DFT results

With r2SCAN+rVV10, we obtain for amorphous Al56Zr39Ta5 oxide (remark: a learned potential made the glass) a Cahill-Pohl minimum thermal conductivity at 300 K of 1.2 W m-1 K-1, a glass-limit thermal conductivity from Cahill's formula for T ≫ Θ_D of 1.5 W m-1 K-1, a longitudinal sound speed c_L of 6.50 km s⁻¹ and a S-wave velocity of 3.47 km s⁻¹.
With r2SCAN+rVV10, we obtain for amorphous Si63Al32Ca5 oxide (remark: a learned potential made the glass) a specific heat capacity in the harmonic approximation at 500 K of 0.974 J g⁻¹ K⁻¹ and a specific heat capacity in the harmonic approximation at 600 K of 1.04 J g⁻¹ K⁻¹.
Calculations on glassy Ti0.62Ta0.23Sc0.1Zr0.05Ox with r2SCAN+rVV10 (remark: a learned potential made the glass; this method failed its lab check; its conductivities tend to be low) yield an Allen-Feldman thermal conductivity at 300 K of 0.973 W m-1 K-1 and a thermal diffusivity D at T = 300 K of 0.388 mm²/s.
Calculations on glassy lanthanum aluminum hafnium yttrium oxynitride (La0.63Al0.19Hf0.09Y0.09O0.906N0.426) with r2SCAN+rVV10 (remark: a learned potential made the glass; this method failed its lab check; its conductivities tend to be low) yield a thermal conductivity (Allen-Feldman, 100 K) of 0.397 W m-1 K-1, a thermal conductivity (Allen-Feldman, 150 K) of 0.522 W m-1 K-1, a thermal conductivity (Allen-Feldman, 200 K) of 0.607 W m-1 K-1, a thermal conductivity (Allen-Feldman, 250 K) of 0.664 W m-1 K-1, a thermal conductivity (Allen-Feldman, 400 K) of 0.750 W m-1 K-1 and a thermal conductivity (Allen-Feldman, 500 K) of 0.774 W m-1 K-1.